Calculated properties

Task: estimate the MACE-MPA-0 (machine-learned potential) result for ordered Zr0.5Ti0.5 in C2/m.
Answer: enthalpy of mixing ΔH_mix with respect to pure P63/mmc zirconium and P63/mmc titanium 50.34 meV/atom